We ran transition-state theory on ωB97M-V//r2SCAN+rVV10 on the reaction MoO2(acac)* + H2 → MoHO(OH)(acac)* on amorphous Si3N4 with 4.3 NH2 and 4.3 NH per nm², carrying the product of N-H* + MoO2(acac)2 → N-MoO2(acac)* + Hacac (2.33 nm² cell, gas at 10 Pa) (remark: not checked against measurements; its edge-sharing tetrahedra may be unusually reactive; one patch of a glass that a learned potential made; the precursor's own reaction is doubtful; the product can fall back, so it assumes a further step that takes 1 s; the reference surface relaxed to a lower form; the slab has a lower form; with estimated vibrations) and found that its log10(r_net / s⁻¹) per site at 150 °C, competing reactions neglected is -17.5, its log10(r_net / s⁻¹) per site at 250 °C, competing reactions neglected is -16.2, its log10(r_net / s⁻¹) per site at 350 °C, competing reactions neglected is -15.4 and its log10(r_net / s⁻¹) per site at 450 °C, competing reactions neglected is -14.9.
We ran transition-state theory on r2SCAN+rVV10 on H2O adsorbed on a full inhibitor layer of aniline (bound by aniline → C6H6N* + H*; 4.5 per nm²) on bare C54-phase TiSi₂(001) (supercell area 1.57 nm², p_gas = 10 Pa) (remark: this method missed its lab check on layers' densities and losses; the slab has a lower form) and found that its log10 of the equilibrium fractional coverage by the intact molecule at 250 °C, ignoring reactions is -3.6.
When RuO4 adsorbed on a full inhibitor layer of acetic acid (bound by AcOH → C2H3O2* + ½ H2; 5.6 per nm²), less one molecule per cell, on clean TiN(100) (1.78 nm² surface unit cell) is calculated with rev-vdW-DF2//r2SCAN+rVV10 (remark: not checked against measurements; its electronic state is in doubt), the adsorption energy for molecular (undissociated) adsorption, negative if favourable is -4.29 eV.
We ran rev-vdW-DF2//r2SCAN+rVV10 on the reaction Ru(dmbd)(CO)3 → Ru(dmbd)(CO)2* + CO* (Ru(dmbd)(CO)3 = tricarbonyl(2,3-dimethylbutadiene)ruthenium) on clean TiC(100) (1.21 nm² surface unit cell) (remark: r2SCAN+rVV10 missed its lab check on barriers) and found that its reaction barrier from the adsorbed state is 0.99 eV and its transition-state level, with the zero of energy at the separated reactants is -0.80 eV.
We ran optB88-vdW//r2SCAN+rVV10 on the reaction Ge-H* + MoF6 → Ge-MoF5* + HF on Si₀.₅Ge₀.₅(100)-(2×1) with the dangling bond of each dimer atom saturated by one H (1.22 nm² surface unit cell) (remark: not checked against measurements; one random arrangement of the alloy) and found that its ΔE_rxn (separated reactants → adsorbed products) is 0.01 eV, its overall reaction energy, separated reactants to separated products is 0.16 eV and its desorption energy E_des of the gas-phase product is 0.14 eV.
When the reaction C3H7O* + H2O → iPrOH + OH* at a full inhibitor layer of isopropanol (bound by iPrOH → C3H7O* + ½ H2; 3.4 per nm²) on bare copper(111) (supercell area 1.48 nm², p_gas = 10 Pa) is calculated with transition-state theory on rev-vdW-DF2//r2SCAN+rVV10 (remark: r2SCAN+rVV10 missed its lab check on layers' densities and losses), the log10(r_net / s⁻¹) per site at 150 °C, competing reactions neglected is 1.0, the log10(r_net / s⁻¹) per site at 250 °C, competing reactions neglected is 2.0, the log10(r_net / s⁻¹) per site at 350 °C, competing reactions neglected is 2.5 and the log10(r_net / s⁻¹) per site at 450 °C, competing reactions neglected is 2.6.
We ran rev-vdW-DF2//r2SCAN+rVV10 on the reaction [C4H9S]* + MoCl5 → Cl* + [C4H9S]MoCl4 at a full inhibitor layer of butanethiol (bound by BuSH + OH* → C4H9S* + H2O; 3.8 per nm²), less one molecule per cell, on disordered RuO₂ layer on Ru(0001), with 3.8 OH per nm² (a model of ruthenium's native oxide) (1.57 nm² surface unit cell) (remark: not checked against measurements; from a constrained structure, not a true saddle; its electronic state is in doubt; one patch of a glass that a learned potential made; the adsorbed precursor is ionized, so this holds only at about one per cell; the reference layer relaxed to a lower form) and found that its reaction barrier from the adsorbed state is 0.25 eV.
We ran r2SCAN+rVV10 on HfCl4 adsorbed on a full inhibitor layer of aniline (bound by aniline → aniline*; 0.9 per nm²) on a-Al₂O₃ surface covered with fluorine at 7.2 atoms/nm² (1.11 nm² surface unit cell) (remark: not checked against measurements; one patch of a glass that a learned potential made; the slab has a lower form) and found that its adsorption energy for molecular (undissociated) adsorption, negative if favourable is -1.44 eV.
We ran transition-state theory on r2SCAN+rVV10 on the reaction C3H9OSi* + H* → C3H10OSi at a full inhibitor layer of (dimethylamino)trimethylsilane (bound by SiMe3(NMe2) + H* → SiC3H9* + C2H7N; 2.8 per nm²) on native oxide of Co metal (wurtzite CoO(0001) model, 5.7 bridging OH groups per nm²) (1.40 nm² surface unit cell) (remark: this method missed its lab check on layers' densities and losses; the saddle may be that of another motion) and found that its log10(r_net / s⁻¹) per site at 150 °C, competing reactions neglected is -11.1, its log10(r_net / s⁻¹) per site at 250 °C, competing reactions neglected is -5.5, its log10(r_net / s⁻¹) per site at 350 °C, competing reactions neglected is -1.6 and its log10(r_net / s⁻¹) per site at 450 °C, competing reactions neglected is 1.1.
We ran transition-state theory on optB88-vdW//r2SCAN+rVV10 on the reaction Ru(tmm)(CO)3 → C7H5O3Ru* + H* (by C-H scission; Ru(tmm)(CO)3 = tricarbonyl(trimethylenemethane)ruthenium) at a full inhibitor layer of butylphosphonic acid (bound by BuPO3H2 → PC4H10O3* + ½ H2; 5.4 per nm²) on bare Co(0001) (1.47 nm² cell, gas at 10 Pa) (remark: not checked against measurements; from a constrained structure, not a true saddle; the final products' energy is unknown; the inhibitors move aside, over an unknown barrier; with estimated vibrations) and found that its log10(r_net / s⁻¹) per site at 150 °C, competing reactions neglected is -91.1, its log10(r_net / s⁻¹) per site at 250 °C, competing reactions neglected is -74.0 and its log10(r_net / s⁻¹) per site at 350 °C, competing reactions neglected is -62.3.
We ran transition-state theory on r2SCAN+rVV10 on the reaction MoO2(acac)* + H2 → MoHO(OH)(acac)* on hydroxylated monoclinic ZrO2(-111), with 4.5 bridging OH per nm², carrying the product of O-H* + MoO2(acac)2 → O-MoO2(acac)* + Hacac (supercell area 1.33 nm², p_gas = 10 Pa) (remark: not checked against measurements; the product can fall back, so it assumes a further step that takes 1 s; with estimated vibrations) and found that its log10(r_net / s⁻¹) per site at 150 °C, competing reactions neglected is -17.3, its log10(r_net / s⁻¹) per site at 250 °C, competing reactions neglected is -16.2, its log10(r_net / s⁻¹) per site at 350 °C, competing reactions neglected is -15.4 and its log10(r_net / s⁻¹) per site at 450 °C, competing reactions neglected is -14.9.
We ran transition-state theory on HSE06-D3(BJ)//r2SCAN+rVV10 on the reaction O-[C3H9Si]* + HfCpCl3 → O-Hf(C5H5)Cl2* + [C3H9Si]Cl (HfCpCl3 = trichloro(cyclopentadienyl)hafnium) at a full inhibitor layer of (dimethylamino)trimethylsilane (bound by SiMe3(NMe2) + H* → SiC3H9* + C2H7N; 2.5 per nm²) on amorphous HfO₂ surface with an OH density of 6.7 nm⁻² (supercell area 1.19 nm², p_gas = 10 Pa) (remark: not checked against measurements; one patch of a glass that a learned potential made; with estimated vibrations) and found that its log10 of the first-order rate constant for reaction of the adsorbed species, in s⁻¹, at 250 °C is -12.0.
We ran transition-state theory on rev-vdW-DF2//r2SCAN+rVV10 (no better than guessing on published processes) on the initial uptake of (cyclopentadienyl)trimethoxohafnium with no inhibitor on pristine Cu(111) against hydroxylated m-ZrO₂(-111) carrying 4.5 μ-OH per nm² (under 10 Pa of precursor) (remark: this method missed its lab check on sticking probabilities; first steps on ideal surfaces, not a film's selectivity; the limits are for a further step that takes 1 s or no time; this approach missed its lab check on selectivity; uptake on ZrO2 may be too high) and found that its log10 uptake-rate ratio, Cu(111) over ZrO₂, at 350 °C (lower bound) is -8.5.
We ran transition-state theory on rev-vdW-DF2//r2SCAN+rVV10 on the reaction RuH(chd)(CO)2* + H2 → RuH(chd)(CO)(H2)* + CO on Si(100)-(2×1), with one H on each dimer atom, carrying the product of Ru(chd)(CO)3 → Ru(chd)(CO)2* + CO (supercell area 1.18 nm², p_gas = 10 Pa) (remark: not checked against measurements; an unconfirmed saddle; other bonds change too; the saddle may be that of another motion; with estimated vibrations) and found that its log10(r_net / s⁻¹) per site at 150 °C, competing reactions neglected is -20.3, its log10(r_net / s⁻¹) per site at 250 °C, competing reactions neglected is -16.0, its log10(r_net / s⁻¹) per site at 350 °C, competing reactions neglected is -13.0 and its log10(r_net / s⁻¹) per site at 450 °C, competing reactions neglected is -10.9.
When the reaction [C4H9S]* + MoO2Br2 → Br* + [C4H9S]MoO2Br* at a full inhibitor layer of butanethiol (bound by BuSH → C4H9S* + ½ H2; 6.1 per nm²), less one molecule per cell, on bare tungsten(110) (supercell area 1.48 nm², p_gas = 10 Pa) is calculated with transition-state theory on rev-vdW-DF2//r2SCAN+rVV10 (remark: not checked against measurements; from a constrained structure, not a true saddle; the adsorbed precursor is ionized, so this holds only at about one per cell; the reference layer relaxed to a lower form; the top may be a constrained point on the way into the layer; with estimated vibrations), the log10(r_net / s⁻¹) per site at 250 °C, competing reactions neglected is -1.0, the log10(r_net / s⁻¹) per site at 400 °C, competing reactions neglected is -1.0 and the log10(r_net / s⁻¹) per site at 550 °C, competing reactions neglected is -1.0.
We ran optB88-vdW//r2SCAN+rVV10 on the reaction C2H3O2* + N2H4 → AcOH + NHNH2* at a full inhibitor layer of acetic acid (bound by AcOH + OH* → C2H3O2* + H2O; 0.7 per nm²) on SiOCH model surface of methylated a-SiO₂ (2.8 Si-CH₃/nm², 1.4 OH/nm²) (1.45 nm² surface unit cell) (remark: r2SCAN+rVV10 missed its lab check on layers' densities and losses; a higher saddle may lie on the way; one patch of a glass that a learned potential made; the slab may have a lower form) and found that its reaction barrier from the adsorbed state is 0.78 eV and its transition-state level, with the zero of energy at the separated reactants is 0.19 eV.
When the reaction MoO2Br* + H2 → MoHOBr(OH)* on amorphous MoO3 with 4.1 OH per nm² (a model of molybdenum's native oxide), carrying the product of O-H* + MoO2Br2 → O-MoO2Br* + HBr (1.46 nm² cell) is calculated with ωB97M-V//r2SCAN+rVV10 (remark: not checked against measurements; one patch of a glass that a learned potential made; the precursor's own reaction is doubtful; the reference surface relaxed to a lower form), the ΔE_rxn (separated reactants → adsorbed products) is 0.12 eV.
We ran HSE06-D3(BJ)//r2SCAN+rVV10 on the reaction MoOF3* + H2 → MoHF3(OH)* on AlN(0001), with NH2 on three in four of the top Al atoms and NH3 on the rest, carrying the product of N-H* + MoOF4 → N-MoOF3* + HF (1.00 nm² cell) (remark: not checked against measurements; the adsorbed and transition states count from slightly different forms of the surface; the polar slab has an unscreened field; the precursor's own reaction is doubtful; the reference surface relaxed to a lower form) and found that its reaction barrier from the adsorbed state is 1.92 eV.
We ran rev-vdW-DF2//r2SCAN+rVV10 on the reaction CCTBA → C12H9Co2O6* + H* (by C-H scission; CCTBA = dicobalt hexacarbonyl tert-butylacetylene) at a full inhibitor layer of aniline (bound by aniline → C6H6N* + ½ H2; 1.9 per nm²) on bare ruthenium(0001) (1.57 nm² surface unit cell) (remark: not checked against measurements; other bonds change too; the inhibitors move aside, over an unknown barrier) and found that its ΔE_rxn (separated reactants → adsorbed products) is -4.23 eV.
We ran r2SCAN+rVV10 on H2 adsorbed on Cu₂O(100) bearing 5.6 bridging OH per nm², as a model of copper's native oxide, with the product of MoOF₄ reacting at O-H* to give O-MoOF₃* and HF (1.43 nm² surface unit cell) (remark: the precursor's own reaction is doubtful) and found that its shortest adsorbate–surface H–Cu distance (H of the adsorbate, Cu of the surface) is 3.06 angstrom and its adsorbate net charge from Bader analysis is 0.00 e.
When the reaction O-H* + Hf(NMe2)4 → O-Hf(NMe2)3* + HNMe2 (with further changes of bonds; Hf(NMe2)4 = tetrakis(dimethylamido)hafnium) on GaN(0001) surface terminated by OH on three quarters of the top Ga and by H₂O on the remaining quarter (supercell area 1.05 nm², p_gas = 10 Pa) is calculated with transition-state theory on rev-vdW-DF2//r2SCAN+rVV10 (remark: this method missed its lab check on sticking probabilities; a lower path may exist; a lower, reacted state exists; other bonds change too; the polar slab has an unscreened field; the slab has a lower form), the log10(r_net / s⁻¹) per site at 150 °C, competing reactions neglected is -0.4, the log10(r_net / s⁻¹) per site at 250 °C, competing reactions neglected is -1.5, the log10(r_net / s⁻¹) per site at 350 °C, competing reactions neglected is -2.3 and the log10(r_net / s⁻¹) per site at 450 °C, competing reactions neglected is -2.8.
We ran rev-vdW-DF2//r2SCAN+rVV10 on the reaction MoO2(acac)* + H2 → (MoO2(acac)·H2)* (with its H-H bond parted) on amorphous WO3 with 4.1 OH per nm² (a model of tungsten's native oxide), carrying the product of MoO2(acac)2 → MoO2(acac)* + acac* (1.46 nm² surface unit cell) (remark: not checked against measurements; a spin crossing wasn't calculated; one patch of a glass that a learned potential made; the path was followed in a higher electronic state; the precursor's own reaction is doubtful) and found that its reaction barrier from the adsorbed state is 1.59 eV and its transition-state level, with the zero of energy at the separated reactants is 1.51 eV.
We ran r2SCAN+rVV10 on the reaction Ru(EtCp)2 → C14H17Ru* + H* (by C-H scission, with the H going to the surface's N; Ru(EtCp)2 = bis(ethylcyclopentadienyl)ruthenium) on distorted cubic TaN(100), bare (1.54 nm² surface unit cell) (remark: a structure isn't fully relaxed; the ideal slab's distortion is peculiar to this cell) and found that its d_TS(H–N) of the bond formed in the reaction is 1.32 angstrom, its d_TS(C–H) of the bond cleaved in the reaction is 1.42 angstrom and its lower bound on the magnitude of the imaginary vibrational frequency at the transition state is 1379 1/cm.
When the initial uptake of Mo(CO)6 with no inhibitor on bare CoSi2(111), ending in a Si-Co-Si trilayer versus amorphous SiO2 with 4.1 OH per nm² (under 10 Pa of precursor) is calculated with transition-state theory on r2SCAN+rVV10 (no better than guessing on published processes) (remark: this method missed its lab check on sticking probabilities; first steps on ideal surfaces, not a film's selectivity; one patch of a glass that a learned potential made; the slab has a lower form; this approach missed its lab check on selectivity; uptake on CoSi2(111) is rough), the decades of uptake selectivity, CoSi₂(111) over SiO₂, at 150 °C is 9.8.